At the r²SCAN level, orthorhombic Co₅GaY₁₂ [Immm] shows a magnetic moment of 0.00 μB/atom.